Simulation summary

NbAsP (space group Cm), at 4 gigapascals
functional: GGA-PBEsol
distance from niobium to the furthest atom in its first coordination sphere: 3.272 Å
change in cell volume: -2.502 %

hafnium zirconium niobium nitride HfZrNb2N4 (space group Pmm2), under biaxial strain of -1% in the (001) plane
functional: r²SCAN
distance from niobium to the furthest atom in its first coordination sphere: 2.252 Å
strain along the (001) plane normal: 0.598 %

monoclinic AlNbO4 (space group C2/m), -1.2% uniaxial strain along [100]
functional: GGA-PBEsol
distance from niobium to the furthest atom in its first coordination sphere: 2.301 Å
mean transverse strain ε_trans: 0.343 %

tantalum niobium molybdenum phosphide TaNbMo2P4 (space group Amm2), under biaxial strain of +3% in the (001) plane
functional: r²SCAN
distance from niobium to the furthest atom in its first coordination sphere: 2.557 Å
strain along the (001) plane normal: -2.389 %

ordered Ta1.5Nb0.5O5 (space group Pm), under biaxial strain of +3% in the (100) plane
functional: GGA-PBEsol
distance from niobium to the furthest atom in its first coordination sphere: 2.289 Å
strain along the (100) plane normal: -2.070 %

W3NbS4Te4 (space group Pm), +1.2% biaxial strain in the (010) plane
functional: r2SCAN+D3(BJ)
distance from niobium to the furthest atom in its first coordination sphere: 2.423 Å
strain along the (010) plane normal: -0.946 %

hafnium niobium carbide Hf3Nb3C5 (space group Cm), under biaxial strain of -3% in the (100) plane
functional: GGA-PBE
distance from niobium to the furthest atom in its first coordination sphere: 2.293 Å
strain along the (100) plane normal: 1.985 %

potassium tantalum niobium oxide K3TaNb2O9 (space group Cmmm), under uniaxial strain of +0.5% in the [010] direction
functional: GGA-PBEsol
distance from niobium to the furthest atom in its first coordination sphere: 1.997 Å
mean transverse strain ε_trans: -0.128 %

lead hafnium niobium oxide Pb3HfNb2O9 (space group Cmmm)
functional: r²SCAN
distance from niobium to the furthest atom in its first coordination sphere: 2.045 Å

tantalum niobium nitride TaNbN (space group Cm), under biaxial strain of +1.5% in the (001) plane
functional: GGA-PBEsol
distance from niobium to the furthest atom in its first coordination sphere: 2.168 Å
strain along the (001) plane normal: -1.261 %

hafnium zirconium niobium oxide Hf2ZrNbO8 (space group Pmm2), under biaxial strain of +1.5% in the (001) plane
functional: GGA-PBE
distance from niobium to the furthest atom in its first coordination sphere: 2.062 Å
strain along the (001) plane normal: -0.624 %

hafnium zirconium niobium oxide HfZrNb2O8 (space group P2/m), under uniaxial strain of +1.6% in the [001] direction
functional: GGA-PBE
distance from niobium to the furthest atom in its first coordination sphere: 2.196 Å
mean transverse strain ε_trans: -0.599 %

TaNbCN (space group Cm), under uniaxial strain of +2.4% in the [100] direction
functional: GGA-PBE
distance from niobium to the furthest atom in its first coordination sphere: 2.324 Å
mean transverse strain ε_trans: -0.633 %

zirconium niobium nitride ZrNbN2 (space group Imma), under uniaxial strain of -0.5% in the [100] direction
functional: r²SCAN
distance from niobium to the furthest atom in its first coordination sphere: 2.249 Å
mean transverse strain ε_trans: 0.133 %

ZrTaNbN3 (space group Imm2), +0.5% uniaxial strain along [100]
functional: GGA-PBE
distance from niobium to the furthest atom in its first coordination sphere: 2.321 Å
mean transverse strain ε_trans: -0.149 %

NbP (space group Pnma), +1.2% biaxial strain in the (100) plane
functional: GGA-PBEsol
distance from niobium to the furthest atom in its first coordination sphere: 2.687 Å
strain along the (100) plane normal: -1.133 %

ordered Ta0.5Nb0.5N (space group Pmm2), under biaxial strain of +1% in the (010) plane
functional: GGA-PBE
distance from niobium to the furthest atom in its first coordination sphere: 2.277 Å
strain along the (010) plane normal: -0.553 %

HfNb7C2N6 (space group Pmm2), under biaxial strain of -3.6% in the (100) plane
functional: r²SCAN
distance from niobium to the furthest atom in its first coordination sphere: 2.246 Å
strain along the (100) plane normal: 1.632 %

TaNbAs2P2 (space group Cm), +2% uniaxial strain along [001]
functional: GGA-PBEsol
distance from niobium to the furthest atom in its first coordination sphere: 3.285 Å
mean transverse strain ε_trans: -0.514 %

tantalum niobium oxide TaNbO5 (space group Pm), under uniaxial strain of -0.75% in the [001] direction
functional: GGA-PBE
distance from niobium to the furthest atom in its first coordination sphere: 2.273 Å
mean transverse strain ε_trans: 0.293 %

Hf3Nb4 (space group Fmm2), -1% uniaxial strain along [010]
functional: GGA-PBE
distance from niobium to the furthest atom in its first coordination sphere: 3.458 Å
mean transverse strain ε_trans: 0.360 %

tantalum zirconium niobium nitride Ta3Zr2NbN3 (space group Cm), under biaxial strain of +1.5% in the (001) plane
functional: r²SCAN
distance from niobium to the furthest atom in its first coordination sphere: 2.223 Å
strain along the (001) plane normal: -1.111 %

Ti2NbCo2Al3 intermetallic (space group Pmm2), under uniaxial strain of -1.2% in the [100] direction
functional: GGA-PBE
distance from niobium to the furthest atom in its first coordination sphere: 2.841 Å
mean transverse strain ε_trans: 0.453 %

TaNb5AsP5 (space group Cm), under biaxial strain of +0.75% in the (010) plane
functional: GGA-PBEsol
distance from niobium to the furthest atom in its first coordination sphere: 2.603 Å
strain along the (010) plane normal: -0.615 %